Simulation summary

compound  space group  case  theory  remark  result
α-cristobalite SiO₂(101) surface with 4.9 single silanol groups per nm²  -  surface O atom (bonded to H and Si, and to Hf of the adsorbate; level with the adsorbate-free surface's top heavy atom) beside the adsorbed product of the step O-Hf(NEt2)3* → O-Hf(NHEt)(NEt2)2* + CH2=CH2 (earlier: Hf(NEt2)4 binds at O-H and loses NEt2 as HNEt2), θ = 0.61 nm⁻²  r2SCAN+rVV10  the product may have lower forms  interatomic distance between bonded O and H atoms 0.97 Å; interatomic distance between bonded O and Si atoms 1.65 Å; bond length between surface O and adsorbate Hf 2.49 Å
non-crystalline Ta₂O₅ with 4.7 surface OH groups per square nanometer  -  reaction C3H9Si* + H2 → C3H10Si + H* at a full inhibitor layer of (dimethylamino)trimethylsilane (bound by SiMe3(NMe2) + H* → SiC3H9* + C2H7N; 3.9 per nm²), supercell area 1.27 nm², p_gas = 10 Pa  transition-state theory on HSE06-D3(BJ)//r2SCAN+rVV10  r2SCAN+rVV10 missed its lab check on layers' densities and losses; one patch of a glass that a learned potential made; the loss may only thin the layer; the slab has a lower form; with estimated vibrations  lg(r_net / s⁻¹) per site, competing pathways excluded, T = 150 °C -25.1; lg(r_net / s⁻¹) per site, competing pathways excluded, T = 250 °C -19.8; lg(r_net / s⁻¹) per site, competing pathways excluded, T = 350 °C -16.3; lg(r_net / s⁻¹) per site, competing pathways excluded, T = 450 °C -13.7
a shorted capacitor of wurtzite AlN (0001) between Ni-ended NiAl(001) electrodes  -  8 cation planes thick, CsCl-type NiAl strained to fit the film, abrupt single-domain model  HSE06 band edges on the r2SCAN+rVV10 line-up  this method missed its lab check; the electrode is strained by up to 6.0%  Schottky barrier for electrons Φ_Bn (P away from the contact) 3.50 eV; electron Schottky barrier height with polarization pointing toward the interface 2.90 eV; hole SBH at the interface on the tail side of the polarization vector 2.16 eV; hole barrier height for polarization directed toward the interface 2.75 eV
polar orthorhombic (Pca21) HfO2 with La on 6.25% of the cation sites and compensating vacancies on 1.56% of the O sites  -  (111) film at +2% biaxial strain, one quasi-random Hf30La2O63 cell, single domain, axis 1 the long one and 3 along the polarization as counted from fluorite  r2SCAN+rVV10  -  clamped-ion contribution to the piezoelectric constant e33 0.56 C m⁻²; ion-relaxation contribution to e33 -2.11 C m⁻²; clamped-ion elastic stiffness constant c33 418 GPa
gaseous nitric acid (HNO3)  -  O atom (bonded to N; one of 2 alike), free molecule  RPBE ΔSCF on r2SCAN+rVV10 geometries  -  vacuum-referenced O 1s core-level binding energy calibrated against one experimental peak 540.37 eV; XPS chemical shift of O 1s vs. O bonded to 2 H in H₂O(g) 0.47 eV
bare TiSi₂(001) in the C54 phase  -  reaction Hf(NMe2)4 → Hf(NMe2)3* + NMe2* (Hf(NMe2)4 = tetrakis(dimethylamido)hafnium) at a full inhibitor layer of aniline (bound by aniline → C6H6N* + H*; 4.5 per nm²), supercell area 1.57 nm², p_gas = 10 Pa  transition-state theory on rev-vdW-DF2//r2SCAN+rVV10  not checked against measurements; from a constrained structure, not a true saddle; other bonds change too; the slab has a lower form; with estimated vibrations  log10 of the forward rate constant from the adsorbed state (s⁻¹) at 250 °C -39.3
diamond-cubic Ge  -  zinc in an interstitial position, charge state 0, defect concentration 1×10²⁰ cm⁻³, T = 300 K, within the RTA  PBEsol (partly with r2SCAN force constants) + T-matrix and Boltzmann transport  the same calculation in r2SCAN missed its lab check; from a small supercell, whose images affect the defect strongly; the host's gap nearly or wholly closes in this functional; sensitive to a small gap between the defect's levels  frequency below which phonons contribute 50% of κ_L 0.92 THz; phonon mean-free-path threshold below which 50% of heat conduction occurs 920 nm
isolated Mo adatom on 1 ML pseudomorphic Ru/Mo(110)  -  -  transition-state theory on RPBE  not checked against measurements; the added element's arrangement is assumed; the prefactor is assumed, and may be tenfold off  k_hop per path along the easiest direction (T = 25 °C) 190 s⁻¹; k_hop per path along the easiest direction (T = 100 °C) 31000 s⁻¹; k_hop per path along the easiest direction (T = 250 °C) 1.1e+07 s⁻¹; k_hop per path along the easiest direction (T = 400 °C) 3.1e+08 s⁻¹
ZrO₂ in its polar orthorhombic Pca2₁ form with Ge replacing 12.5% of the cations, the dopants placed on neighbouring sites  -  Zr₂₈Ge₄O₆₄ cell at its equilibrium lattice parameters  r2SCAN+rVV10  -  mean net Bader charge of Ge 2.53 e; mean net Bader charge of Zr 2.69 e; mean net Bader charge of O -1.33 e
slab model of the orthorhombic Pbcn ZrO₂ (111) surface (free-standing, 5 cation layers)  -  1 adsorbed HF per face per 48 Å² surface unit cell, indices based on a 5.0 × 5.6 × 5.2 Å unit cell  one-shot HSE06 on r2SCAN+rVV10 orbitals and geometries  not checked against measurements; the Pbcn crystal isn't quite a minimum; it may have no barrier to the lower form; only metastable  γ_surf (mean of both faces, relative to the crystal and free HF at 0 K) 0.5 J m-2; energy measured from the monoclinic (P21/c) bulk and a reservoir of free HF at 0 K 247.3 meV per cation; binding energy per adsorbed HF relative to the pristine film (negative for favorable binding) -2.282 eV
monoclinic HfO₂  -  ruthenium replacing hafnium, ground-state configuration in each charge state  DD-r2SCAN  not checked against measurements  (0/+1) level relative to the valence band maximum 2.21 eV; rate of change with pressure of E_T − E_V for the (+1/0) level 7 meV/GPa; pressure coefficient of the (+1/0) transition level relative to the conduction band, as depth below the CBM 1 meV/GPa
an extra Ga atom in hydrogenated amorphous silicon carbonitride (SiCN:H) with 39% H  -  charge 0, mean over cells  r2SCAN  the glass is a bond-switching model  Bader charge of Ga in the initial-state minimum before the hop 0.84 e; N↑ − N↓ in the initial state of migration 1 Bohr magnetons; minimum Ga–neighbour separation at the beginning of the migration path 1.70 Å; initial-state strain energy of the glass matrix for migration 4.12 eV
H₂ on I-precovered Ir(111) (5.8 I/nm²)  -  surface cell area 1.03 nm²  rev-vdW-DF2  an adsorbed state may be short-lived; only a state on top of the layer, and a chemisorbed one may have been missed  d(H–H) in the adsorbate 0.76 Å
Ti(C₂H₅)F₃* on γ-TiAl(110) with Al termination  -  -  r2SCAN+rVV10//rev-vdW-DF2  the same calculation in rev-vdW-DF2 missed its lab check; the slab's lower magnetic state isn't used  E_f (vs. Ti(s), CH₄(g), HF(g), H₂(g)) -5.76 eV
an isolated pair of neutral P and Au atoms  -  lowest electronic state found, classical scattering by the repulsive part of the potential, by centre-of-mass energy  scalar-relativistic CCSD(T)  not checked against measurements  cross section for momentum transfer at an energy of 100 eV 4.04 Å²; cross section for momentum transfer at an energy of 300 eV 2.57 Å²; cross section for momentum transfer at an energy of 1000 eV 1.38 Å²
CuAl2  I4/mcm  (211) surface, outer planes as cut: Al/Al/Al/Al at depths of 0.0/0.3/0.4/0.7 Å, axes: 6.0 × 6.0 × 4.9 Å  RPBE//rev-vdW-DF2  not checked against measurements  γ_surf (at mid-range chemical potentials) 0.9 J m-2
gas-phase dissociative electron attachment e⁻ + ZnEt(iBu) → Zn(iBu) + C2H5⁻  -  -  B2GP-PLYP-D3(BJ)//ωB97X-D3(BJ)  not checked against measurements  0 K thermochemical limit for the reaction 3.11 eV
(111) facet of MgO, hydroxylated to 13.1 bridging OH per nm²  -  Cl atom (in ClMoO2; bonded to Mo; accepting an H bond from O) of the adsorbed product of the step O-H* + MoO2Cl2 → O-MoO2Cl* + HCl, θ = 1.09 nm⁻²  HSE06 ΔSCF on r2SCAN+rVV10 geometries  not checked against measurements; the product may have lower forms  Cl 2p3/2 binding energy shift relative to Cl bonded to Mo in gas-phase MoO₂Cl₂ -5.20 eV
cubic Nb  No. 229  arsenic on a lattice site  PBEsol + defect scattering theory  -  dρ_0/dc (c → 0) 5.04 μΩ cm per at.%
O-terminated TiN(111) (1 ML of O on the sites of the next N layer, with H on one third of the O atoms)  -  N atom (bonded to 3 Ti of the surface) of adsorbed atomic N, θ = 1.08 nm⁻²  PBEsol ΔSCF on r2SCAN+rVV10 geometries  its lab check passed, but had no case like this; an idealized termination; a bond of the surface opens  binding energy of the N 1s photoemission line (zero at the Fermi level, calibrated using one measured line) 396.18 eV; N 1s core-level shift with respect to the substrate line -1.25 eV
gaseous SnH2(OH)2  -  name: dihydridodihydroxotin  ωB97M-V//ωB97X-D3(BJ)  -  O 2p character of the orbital vacated on vertical ionization 91 %; H 1s character of the orbital vacated on vertical ionization 7 %; r_rms (ionized orbital, vertical ionization) 1.9 Å
GaN(0001) (initially 0.75 ML OH + 0.25 ML H₂O filling the Ga top sites) with 1.0 Br atoms per nm² in place of OH  -  reaction OH(surface) + 1/2 Br2(g) → Br(surface) + 1/2 O2(g) + 1/2 H2(g), 1.05 nm² surface cell  RPBE//r2SCAN+rVV10  not checked against measurements; the polar slab has an unscreened field; the starting surface has a lower form  mean energy change of the reaction on going from zero to this coverage 1.38 eV
clean (110) surface of tungsten  -  Si2Cl6 adsorbed, 1.13 nm² supercell  transition-state theory on r2SCAN+rVV10  a lower, reacted state exists  activation energy for molecular desorption from the Arrhenius equation at 250 °C 0.76 eV; log10 A (s⁻¹), molecular desorption, 250 °C 17.1; log10 k_des (k_des in s⁻¹) for desorption of the intact molecule at 150 °C 7.9; log10 k_des (k_des in s⁻¹) for desorption of the intact molecule at 250 °C 9.7; log10 k_des (k_des in s⁻¹) for desorption of the intact molecule at 350 °C 10.9; log10 k_des (k_des in s⁻¹) for desorption of the intact molecule at 450 °C 11.7
amorphous InGaZnO_x (In/Ga/Zn molar ratio 3/2/1)  -  O atom (bonded to 3 In and 1 Zn; 2.36 Å from the defect) at interstitial H (charge -1; as H on metal; nearest metals In at 1.9 Å, In at 1.9 Å, Zn at 2.7 Å, In at 3.2 Å and In at 3.3 Å)  LAK on r2SCAN geometries  such values missed their lab check; a learned potential made the glass; usually not the lowest form at this charge  ¹⁷O quadrupole coupling constant (C_Q) -1.60 MHz